DFT results

Compound & Space group & Theory & Result \\
\hline
Pt-Ga-Bi compound Pt4GaBi5 & #12 & DFT-r2SCAN & NN Pt–Ga separation 2.54 angstrom; NN Pt–Bi separation 2.78 angstrom \\
Ca2MgGe2O7 & P-421m & DFT-HSE06 & theoretical direct gap E_g^dir 5.51 eV; theoretical E_g^SOC 5.39 eV \\